Calculated properties

crystal & system & method & remark & height of the middle anion above the metals' mean at s = 0.31 Å [Å] & height of the middle anion above the metals' mean at s = 0.62 Å [Å] & height of the middle anion above the metals' mean at s = 0.95 Å [Å] & height of the middle anion above the metals' mean at s = 1.28 Å [Å] & height of the middle anion above the metals' mean at s = 1.59 Å [Å] & height of the middle anion above the metals' mean at s = 1.96 Å [Å] \\
\hline
2D Ga2S3 monolayer of the α-In2Se3 structure type & at +4% biaxial strain, uniform polarization reversal at fixed lattice, starting with the fourfold metal below and sixfold above, s is the path length over all atoms & r2SCAN+rVV10 & not checked against measurements & 0.33 & 0.30 & 0.24 & 0.18 & 0.12 & 0.05 \\